Calculated properties

Within r²SCAN+rVV10, Rb₂AgVS₄ (rubidium silver vanadium sulfide) [No. 70] is found to have a volumetric mass density of 3.46 g/cm^3, a formation energy ΔEcp relative to the most competing phases of -29 meV/atom and a cohesive energy of the solid of 3.88 eV per atom.

Sc₄HfN₄ (scandium hafnium nitride) [No. 87] was studied in r2SCAN, where its volumetric mass density equals 5.97 g/cm^3, its formation energy ΔEcp relative to the most competing phases equals 58 meV/atom, its cohesive energy of the solid equals 6.52 eV per atom and its DOS at the Fermi level equals 0.26 per eV per atom.

Within r²SCAN+rVV10, CaBi₂O₄ (calcium bismuth oxide) [No. 12] is found to have a volumetric mass density of 7.33 g/cm^3, a formation energy ΔEcp relative to the most competing phases of 24 meV/atom and a cohesive energy of the solid of 4.57 eV per atom.

Within r²SCAN+U, Ca3WO6 [P21/c] is found to have a volumetric mass density of 5.17 g/cm^3 and a formation energy ΔEcp relative to the most competing phases of 8 meV/atom.